{"formula": "Ga vacancy with added 3 H near the interface of Al2O3 on As-terminated In0.5Ga0.5As(001)", "case": "d = 5.4 Å into In0.5Ga0.5As, interface 1: upper As-term. In0.5Ga0.5As(001)/Al2O3", "xc": "HISS", "remark": "one site in one model; a metastable level in HSE06; the same calculation in HSE06 missed its lab check", "transition level above valence band of In0.5Ga0.5As (+2/+1) [eV]": 0.27}
{"formula": "P vacancy near the interface of coherently strained In0.5Ga0.5As on InP(001)", "case": "8.2-Å depth into InP relative to interface 1, bonded to 4 In atoms", "xc": "HSE", "remark": "one site in one model; a metastable level; this method missed its lab check", "transition level above valence band of In0.5Ga0.5As (0/-1) [eV]": 0.49, "transition level below conduction band of In0.5Ga0.5As (0/-1) [eV]": 0.02, "transition level above valence band of InP (0/-1) [eV]": 0.95, "transition level below conduction band of InP (0/-1) [eV]": 0.37}
{"formula": "an As vacancy near the interface of pseudomorphic In0.5Al0.5As on In0.5Ga0.5As(001)", "case": "9.5 Å into the In0.5Ga0.5As from interface 2, at a site bonded to 2 Ga + 2 In", "xc": "HSE", "remark": "one site in one model; one charge is only metastable; the defect moves or rebonds away from this site; not converged with the cell's size; this method missed its lab check", "transition level above valence band of In0.5Ga0.5As (-1/-3) [eV]": 1.07, "transition level below conduction band of In0.5Ga0.5As (-1/-3) [eV]": -0.56, "transition level above valence band of In0.5Al0.5As (-1/-3) [eV]": 1.29, "transition level below conduction band of In0.5Al0.5As (-1/-3) [eV]": 0.04, "transition level above valence band of In0.5Ga0.5As (-2/-3) [eV]": 0.98, "transition level below conduction band of In0.5Ga0.5As (-2/-3) [eV]": -0.47}